DFT results

[r2SCANh] YAsTe (Pnma): average volume per atom = 25.4 Å³ per atom